Calculated properties

Task: estimate the PBEsol on HSE06 geometries result for Te on O's site in monoclinic HfO2 in P21/c (charge +1, spin 1/2, on the O site with 3 Hf at a mean 2.08 Å, about C1 symmetry, nucleus: Hf with 6 O at 2.02 to 2.26 Å and 1 Te at 2.93 Å, 2.93 Å from the atom with the most spin) (remark: this charge is never the stable one).
Answer: net spin on the atom (in its Voronoi cell) 0.026 electrons